c-BP, V_P, charge +1; DFT (r2SCAN) (remark: a lower structure may have been missed; this charge state may not be the stable one); distance from the vacant site to B (the 4 nearest B): 2.12 Å
BN [F-43m], V_N, charge +3; DFT-PBEsol (remark: a lower structure may have been missed; this charge state may not be the stable one); distance from the vacant site to B (the 4 nearest B): 1.91 Å